Computed values

Formula & System & Functional & Remark & Infrared intensity (per cell, field normal to the surface) [km/mol] \\
\hline
hydroxyl-terminated monoclinic HfO2(-111) with 2.3 terminal and 2.3 bridged OH per nm² & band of the torsion of OH bonded to Hf (mixed with the motion of the slab's own bonds; one mode per cell) at the reacting site before the step O-H* + Si(nPr)Cl3 → O-Si(nPr)Cl2* + HCl, simulation cell of 1.3 nm² & rev-vdW-DF2 & not checked against measurements; less sure, as it couples to atoms that were held & 17 \\
Co(0001), with a full layer of H in fcc hollows & band of the in-plane vibration of H bonded to three Co (the 2nd highest in wavenumber of 4 such; 19 modes per cell), 0.8 nm² cell & rev-vdW-DF2 & not checked against measurements & 0.0 \\
Si(110) covered with hydrogen except at the reacting site & band of the symmetric Si-Cl stretch of Cl bonded to Si (mixed with the motion of the slab's own bonds; Si-Si stretch of Si bonded to three Cl and Si; the lower in wavenumber of 2 such; one mode per cell) at the reacting site after the step SiCl4(g) → SiCl3* + Cl* (at two bonded surface atoms (bare Si and bare Si)), simulation cell of 1.3 nm² & r²SCAN+rVV10 & not checked against measurements; the product may have lower forms; less sure, as it couples to atoms that were held & 2.6 \\
clean Ru(0001) & band of the symmetric Ru-Si stretch of Si bonded to three Ru (one mode per cell) at the reacting site after the step SiH2* → SiH* + H* (earlier: SiH4 dissociates at its bond to H, then the fragment gives H to the face), simulation cell of 1.0 nm² & DFT (PBEsol) & not checked against measurements; one H had left the Si atom beforehand, which the equation doesn't show; the product may have lower forms & 0.2 \\
amorphous InGaZnO4 surface carrying 6.9 × 10¹⁴ OH/cm² & band of the Ga-O stretch of O bonded to Ga and Mo (mixed with the Mo-O stretch of O bonded to Ga and Mo; one mode per cell) at the reacting site before the step O-MoO2Cl* + H2O → O-MoO2(OH)* + HCl (earlier: MoO2Cl2 binds at O-H and loses Cl as HCl), simulation cell of 1.2 nm² & DFT (PBEsol) & not checked against measurements; one small patch, and a learned potential made the glass; less sure, as it couples to atoms that were held & 5.7 \\
hydroxylated (111) surface of bixbyite In2O3 with a bridging OH density of 3.4 nm⁻² & band of the antisymmetric Hf-Cl stretch of Cl bonded to Hf (mixed with the antisymmetric In-O stretch of O bonded to Hf and three In; the higher in wavenumber of 2 such; one mode per cell) at the reacting site after the step O-H* + HfCl4 → O-HfCl3* + HCl, simulation cell of 1.8 nm² & DFT (PBEsol) & not checked against measurements; the product may have lower forms; less sure, as it couples to atoms that were held & 2.1 \\
hydroxylated α-cristobalite SiO2(101) (single silanols, 4.9 OH/nm²) & band of the Si-O stretch of OH bonded to Si (2 modes per cell) at the reacting site before the step Hf-O-H* + SiH(NMe2)3 → Hf-O-SiH(NMe2)2* + HNMe2 (earlier: HfCl4 binds at O-H and loses Cl as HCl, then H2O replaces the grafted group's Cl with OH, releasing HCl (three times)), simulation cell of 1.6 nm² & r²SCAN+rVV10 & not checked against measurements & 110 \\
hydroxyl-covered (0001) face of alpha-Al2O3 with 15.3 bridged OH groups/nm² & band of the O-H stretch of OH bonded to two Al (the higher in wavenumber of 2 such; 2 modes per cell) at the reacting site before the step O-H* + Ru(EtCp)2 → O-Ru(EtCp)* + EtCpH, simulation cell of 1.4 nm² & r²SCAN+rVV10 & not checked against measurements & 25 \\